Calculated properties

compound, symmetry, system, functional, remark, result
KSnFI2, P21/m, -, HISS, doubtful, electron effective mass 0.55 m_0
Sr3NBi, Pm-3m, -, DFT (PBEsol), -, "longitudinal sound speed in the polycrystalline material 4.171 km s⁻¹; speed of sound (shear waves, polycrystal) 2.621 km s⁻¹; θD from elastic constants 283.6 K"
YCdAl, Cmcm, -, r2SCAN meta-GGA, -, volume 22.9 Å³ per atom
Sr3CaS4(110) surface, P4/mmm, film thickness 11.8 Å, AM05, -, valence band maximum below the vacuum level 4.12 eV
SrAgVO4, P21/m, "Zn dopant on an Ag site, site fraction 1/4", MS1, doubtful, net spin magnetic moment per cell 0.947 μ_B
CaNi4Si2, I4/mcm, -, DFT (PBEsol), -, mean density of states in a window of roughly ±0.4 eV centred on EF 0.605 states/eV per atom; GH 46.30 GPa; E_VRH 126.4 GPa; elastic modulus C11 229.5 GPa; elastic modulus C12 90.76 GPa; elastic modulus C13 121.8 GPa
Ti3In2Se6(010) surface, C2/m, film thickness 5.3 Å, DFT (PBEsol), -, work function Φ 4.57 eV
SrPt2ZnGe, -, "(100)-oriented film, around 9 Å in thickness, indices relative to the ordered structure's axes, outermost Pt exchanged for Ni", DFT (PBEsol), doubtful, mean density of states in a window of roughly ±0.2 eV centred on EF 0.506 states/eV per atom
tetragonal yttrium niobate, -, "Mn dopant on a Nb site, site fraction 1/10", HSE06 hybrid DFT, -, a-axis lattice constant 5.170 Å; length of lattice vector c 11.01 Å; average distance from the impurity site to the 4 nearest atoms 1.693 Å; change in average atomic volume -0.399 %
BaMg2Bi2(101) surface, I4/mmm, film thickness 8.8 Å, HISS, -, electron affinity (EA) 3.34 eV
TaNbMo2, Cmm2, -, BEEF-vdW, doubtful: it includes the strain energy of another functional's geometry, formation enthalpy -0.06 eV per atom
Sc3Ru2Co, Cmmm, -, PBEsol+DMFT, -, calculated bandgap 0.00 eV
PtCu4Ga(11-20) surface, P-3m1, film thickness 8.3 Å, SG4, -, work function Φ 4.78 eV
Ca2TiO4, Fddd, "neutral vacancy on the Ca sublattice, 28-atom simulation cell", DD-PBE0, -, net spin magnetic moment per cell 2 μ_B
MnS2O6F2, P-3, "neutral F vacancy, 33-atom cell", rVV10, -, net spin magnetic moment per cell 14 μ_B
RbTl2InBr4, P2/m, "Hg substituting for Tl (site 1 of 2), 1 in 8", SCAN+rVV10, doubtful: it includes the strain energy of another functional's geometry, substitutional energy 1.47 eV